Simulation summary

InAlS3 (Cm) by PET-OMat-S+D3(BJ) (machine-learned potential) -> lowest optical phonon frequency at Γ (imaginary shown as negative) 49.30 1/cm
NbTa2Ge6 (C222, no. 21) by MACE-MPA-0 (machine-learned potential) -> lowest optical phonon frequency at Γ (imaginary shown as negative) 103.7 1/cm
ordered In0.8Al0.2P0.8As0.2 (R3m, no. 160) by PET-OMAD-S (machine-learned potential) -> lowest optical phonon frequency at Γ (imaginary shown as negative) 34.86 1/cm
BiSbSeTe2 (Pm) by PET-OMAD-S+D3(BJ) (machine-learned potential) -> lowest optical phonon frequency at Γ (imaginary shown as negative) 45.07 1/cm
SnHfS2Se2 (Pm, no. 6) by PET-OMat-S+D3(BJ) (machine-learned potential) -> lowest optical phonon frequency at Γ (imaginary shown as negative) 46.63 1/cm
RuBiO3 (R3c, no. 161) by DFT-PBE -> lowest optical phonon frequency at Γ (imaginary shown as negative) 73.47 1/cm
MnBi2Se2Te2 (R-3m) by PET-OMat-S+D3(BJ) (machine-learned potential) -> lowest optical phonon frequency at Γ (imaginary shown as negative) 31.84 1/cm
ZrHfN (Pmn2_1, no. 31) by DFT-PBE -> lowest optical phonon frequency at Γ (imaginary shown as negative) 32.18 1/cm
MoTaC2 (Imm2, no. 44) by DFT-PBEsol -> lowest optical phonon frequency at Γ (imaginary shown as negative) 202.5 1/cm
ordered PbS0.8Te0.2 (R-3m, no. 166) by PET-OMat-S (machine-learned potential) -> lowest optical phonon frequency at Γ (imaginary shown as negative) 19.09 1/cm
HgCd2Be2Te5 (R3m, no. 160) by PET-OMAD-S (machine-learned potential) -> lowest optical phonon frequency at Γ (imaginary shown as negative) 16.95 1/cm
PtS2 (P-3m1, no. 164), two-dimensional (2D) nanosheet, 1 layer by PET-OMat-S+D3(BJ) (machine-learned potential) -> lowest optical phonon frequency at Γ (imaginary shown as negative) 292.4 1/cm
TaSiC2 (P6_3mc, no. 186) by DFT-PBEsol -> lowest optical phonon frequency at Γ (imaginary shown as negative) 65.28 1/cm
Bi3Tl2Pt4I3 (Cm, no. 8) by PET-MAD-S 1.6+D3(BJ) (machine-learned potential) -> lowest optical phonon frequency at Γ (imaginary shown as negative) 41.74 1/cm
ordered Sc0.5In0.5N (C2/m, no. 12) by DFT (LDA) -> lowest optical phonon frequency at Γ (imaginary shown as negative) 115.5 1/cm, direction-averaged optical dielectric constant 9.072
ordered HgSe0.4Te0.6 (Imm2, no. 44) by PET-OMat-S (machine-learned potential) -> lowest optical phonon frequency at Γ (imaginary shown as negative) 21.78 1/cm
ordered In0.5Ga0.5S0.5Se0.5 (R3m, no. 160) by PET-MAD-S 1.6+D3(BJ) (machine-learned potential) -> lowest optical phonon frequency at Γ (imaginary shown as negative) 53.54 1/cm
ordered AlP0.2As0.6Sb0.2 (Cm, no. 8) by DFT-PBEsol -> lowest optical phonon frequency at Γ (imaginary shown as negative) 60.99 1/cm
Hf2N2ClBr (R3m) by DFT (LDA) -> lowest optical phonon frequency at Γ (imaginary shown as negative) 93.57 1/cm
Co2PBr (P-6m2, no. 187) by DFT-PBEsol -> lowest optical phonon frequency at Γ (imaginary shown as negative) 50.40 1/cm
Ni3Cr (P-6m2, no. 187) by DFT-PBEsol -> lowest optical phonon frequency at Γ (imaginary shown as negative) 102.6 1/cm
InMg4Sb (R-3m, no. 166) by MACE-MPA-0 (machine-learned potential) -> lowest optical phonon frequency at Γ (imaginary shown as negative) 47.63 1/cm
CuAgCo2 (P4mm, no. 99) by EAM (force field) -> lowest optical phonon frequency at Γ (imaginary shown as negative) 96.25 1/cm
LaSH (P4/nmm) by PET-OMat-S (machine-learned potential) -> lowest optical phonon frequency at Γ (imaginary shown as negative) 95.82 1/cm
PbSnSTe (R3m) by DFT-PBE -> lowest optical phonon frequency at Γ (imaginary shown as negative) 25.54 1/cm
InFe2Sb (P2_1, no. 4) by PET-OMat-S (machine-learned potential) -> lowest optical phonon frequency at Γ (imaginary shown as negative) 50.14 1/cm
ordered In0.5Ga0.5Sb (P3m1, no. 156) by PET-OMat-S (machine-learned potential) -> lowest optical phonon frequency at Γ (imaginary shown as negative) 31.58 1/cm
Re2AlB2 (Cmmm) by PET-MAD-S 1.6 (machine-learned potential) -> lowest optical phonon frequency at Γ (imaginary shown as negative) 92.35 1/cm
AlSc2YN4 (Cm, no. 8) by PET-OMAD-S (machine-learned potential) -> lowest optical phonon frequency at Γ (imaginary shown as negative) 180.4 1/cm
TiGeCSi (P3m1, no. 156) by MACE-MPA-0 (machine-learned potential) (remark: doubtful: it relaxed to a cell whose proportions differ from the given one's by over 8%) -> lowest optical phonon frequency at Γ (imaginary shown as negative) 107.3 1/cm
CdHg4S5 (I-4m2) by DFT-PBE -> lowest optical phonon frequency at Γ (imaginary shown as negative) 23.66 1/cm
NiPdGe2 (P2_1/m, no. 11) by MACE-MPA-0 (machine-learned potential) -> lowest optical phonon frequency at Γ (imaginary shown as negative) 81.99 1/cm